According to r2SCAN, tetragonal RuRh₄Ti₅ (P4/mmm) has an average volume per atom of 14.7 Å³ per atom.